First-principles data

Q: What does r²SCAN give for cubic CsPdHg3 in Pm-3m, no. 221?
A: The electronic density of states at the Fermi level N(EF) is 0.36 per eV per atom.

Q: What does r2SCAN+rVV10 give for cubic Sc3SbTe3 in I4132, no. 214?
A: The electronic density of states at the Fermi level N(EF) is 0.059 per eV per atom.

Task: estimate the r²SCAN result for orthorhombic Ti6C4P in Cmcm, no. 63.
Answer: electronic density of states at the Fermi level N(EF) 0.21 per eV per atom

Task: estimate the r²SCAN result for tetragonal Hf2Mn2Ga in P4/mbm, no. 127.
Answer: electronic density of states at the Fermi level N(EF) 0.61 per eV per atom